* wolframite-type MnMoO4: r2SCAN+U elastic shear modulus 40 GPa, elastic modulus (E) 109 GPa